First-principles data

## film of P(010) [Cmce] on RuTe2(110) [Pa-3]
r2SCAN+rVV10 results
W_sep: 0.434 J/m2
shortest nearest-neighbour distance across the interface: 2.32 Å
interface dipole potential: -0.102 eV